pristine (010) facet of β-phase Ga2O3, Cl atom (in Cl4Ta; bonded to Ta, and to Ga of the surface; Cl-Ta 2.71 Å, Cl-surface Ga 2.26 Å) of reacted TaCl5 (split into Cl4Ta (on Ga and O) and Cl (on Ga)), coverage 0.73 per nm² by r2SCAN ΔSCF on r2SCAN+rVV10 geometries (remark: its lab check passed, but had no case like this; the surface is metastable, as it has a lower form; other products may be lower) → Cl 2p3/2 core ionization energy (relative to the vacuum level of the surface with no adsorbate, calibrated using one experimental peak) 204.92 eV
low-quartz SiO2(0001), bare, siloxane-terminated, Cl atom (bonded to Si of the surface) of the adsorbed product of the step HfCl4 → HfCl3* + Cl*, coverage 0.70 per nm² by HSE06 ΔSCF on r2SCAN+rVV10 geometries (remark: its lab check passed, but had no case like this; the product may have lower forms) → Cl 2p3/2 core ionization energy (relative to the vacuum level of the surface with no adsorbate, calibrated using one experimental peak) 205.65 eV
F-terminated m-HfO2(-111) (18.3 F nm⁻²), Cl atom (bonded to Ta; Cl-Ta 2.29 Å; one of 2 alike) of intact adsorbed TaCl5, coverage 0.76 per nm² by r2SCAN ΔSCF on r2SCAN+rVV10 geometries (remark: its lab check passed, but had no case like this; the surface is metastable, as it has a lower form; partly dissociated, with a bond stretched by over 18%; a bond of the surface opens) → Cl 2p3/2 core ionization energy (relative to the vacuum level of the surface with no adsorbate, calibrated using one experimental peak) 205.86 eV
bare, unpassivated (100) TiN, Cl atom (bonded to Ti of the surface; one of 2 alike) of intact adsorbed SOCl2, coverage 0.86 per nm² by RPBE ΔSCF on r2SCAN+rVV10 geometries (remark: its lab check passed, but had no case like this; partly dissociated, with a bond stretched by over 18%; at best metastable, as a reacted form is lower) → Cl 2p3/2 core-level binding energy relative to EF (calibrated against one experimental peak) 198.25 eV